DFT results

compound	method	remark	log10 of an upper bound on the high-pressure rate constant in s⁻¹ (200 °C)	log10 of an upper bound on the high-pressure rate constant in s⁻¹ (300 °C)	log10 of an upper bound on the high-pressure rate constant in s⁻¹ (400 °C)
the gas-phase reaction BMe2(NEt2) → BMe(NEt2) + Me	a collision-limit estimate on PBE0-D3(BJ)	not checked against measurements	-26.8	-18.8	-13.2
gas-phase reaction PCl5 → PCl4 + Cl	a collision-limit estimate on r2SCAN-D4//PBE0-D3(BJ)	not checked against measurements	-5.7	-1.5	1.4
gas-phase reaction AlCpMe2 → AlMe2 + Cp	a collision-limit estimate on ωB97M-V//PBE0-D3(BJ)	not checked against measurements	-18.8	-12.1	-7.4
gas-phase reaction SiMeCl3 → SiMeCl2 + Cl	a collision-limit estimate on r2SCAN-D4//PBE0-D3(BJ)	not checked against measurements	-32.6	-23.8	-17.7